Calculated properties

Crystal & Case & Theory & Remark & Thermodynamic threshold energy at 0 K [eV] \\
\hline
gas-phase dissociative electron attachment e⁻ + TiCl3(hmds) → TiCl3 + hmds⁻ & hmds: bis(trimethylsilyl)amido & ωB97M-V//ωB97X-D3(BJ) & not checked against measurements & 0.96 \\
gas-phase ion-pair formation e⁻ + Ge(MeCp)2 → Ge(MeCp)⁺ + MeCp⁻ + e⁻ & - & r2SCAN-D4//ωB97X-D3(BJ) & not checked against measurements & 6.02 \\
the gas-phase dissociative electron attachment e⁻ + Mo(CO)5(SMe2) → Mo(CO)4(SMe2)⁻ + CO & - & r2SCAN-D4//ωB97X-D3(BJ) & not checked against measurements & 0.23 \\
dissociative electron capture by gaseous CrOCl4 to give CrCl4 + O⁻ & - & CCSD(T)//ωB97X-D3(BJ) & not checked against measurements; some of this molecule's thresholds have a large triples correction & 0.94 \\
gas-phase dissociative ionization e⁻ + LaCp2(SH) → LaCp2 + SH⁺ + 2 e⁻ & - & ωB97M-V//ωB97X-D3(BJ) & not checked against measurements & 14.53 \\
gas-phase dissociative ionization e⁻ + SeMePh → SeMe⁺ + Ph + 2 e⁻ & - & CCSD(T)//ωB97X-D3(BJ) & not checked against measurements & 12.04 \\
gas-phase dissociative electron attachment e⁻ + Cu(hfac)2 → Cu(hfac)⁻ + hfac & hfac: hexafluoroacetylacetonato & r2SCAN-D4//ωB97X-D3(BJ) & not checked against measurements & 1.92 \\
the gas-phase dissociative ionization e⁻ + Al(OH)(Me-amd)2 → Al(OH)(Me-amd) + Me-amd⁺ (rearranged) + 2 e⁻ & Me-amd: N,N'-dimethylacetamidinato & ωB97M-V//ωB97X-D3(BJ) & not checked against measurements & 13.04 \\
the gas-phase ion-pair formation e⁻ + SiCl3(hmds) → SiCl3⁻ + hmds⁺ (rearranged) + e⁻ & hmds: bis(trimethylsilyl)amido & ωB97M-V//ωB97X-D3(BJ) & not checked against measurements & 7.45 \\
gas-phase dissociative electron attachment e⁻ + SbMe2(OSiMe3) → SbMe2⁻ + OSiMe3 & - & r2SCAN-D4//ωB97X-D3(BJ) & not checked against measurements & 2.76 \\
electron-attachment-induced dissociation of gaseous LaCl3·THF into LaCl2·THF and a free Cl⁻ ion & thf: tetrahydrofuran & B2GP-PLYP-D3(BJ)//ωB97X-D3(BJ) & not checked against measurements & 2.14 \\
capture of a free electron by vapor-phase TaF5(NH3) with dissociation to TaF5⁻ + NH3 & - & CCSD(T)//ωB97X-D3(BJ) & not checked against measurements & 0.18 \\